r²SCAN predicts that Re3MnIr4 (Pmma) has a volume of 14.2 Å^3/atom.

r²SCAN gives CoScSn (F4̄3m) a volume of 20.1 Å^3/atom.

r2SCAN+rVV10 predicts that AlLiMg₄O₈Zn₂ (I4/mmm) has a volume of 9.1 Å^3/atom.

r²SCAN gives NiPtTi₂ (P2₁/m) (non-spin-polarized) a volume of 14.4 Å^3/atom.

r2SCAN+rVV10 gives Kochi's catalyst (Imma) a volume of 18.9 Å^3/atom.

HSE06 gives BLa₇O₄₈Sb₈Ti₈ (P3) a volume of 13.6 Å^3/atom.

r²SCAN gives O₉Si₃Y₂ (P6₃/mcm) a volume of 13.3 Å^3/atom.

r²SCAN predicts that La₃Si₂ (R3̄) has a volume of 29.8 Å^3/atom.

SCAN predicts that pyrochlore O₇Rh₂Tl₂ has a volume of 11.8 Å^3/atom.

r2SCAN+rVV10 gives As₃GeLiSi₂ (C2/m) a volume of 22.7 Å^3/atom.

r²SCAN gives S₄Sc₂Zr (I4/mmm) a volume of 19.6 Å^3/atom.

r2SCAN+rVV10 gives Al₂MgTe₄ (Pc) a volume of 32.2 Å^3/atom.